Calculated properties

1. SrPdAgGe2 [I-4m2]: r²SCAN average Bader volume of Sr 18.6 Å³, average Bader volume of Pd 21.6 Å³, average Bader volume of Ag 20.4 Å³, average Bader volume of Ge 21.1 Å³
2. La₃CoPd [P2₁/c, no. 14]: r²SCAN average Bader volume of La 26.5 Å³, average Bader volume of Co 20.5 Å³, average Bader volume of Pd 32.0 Å³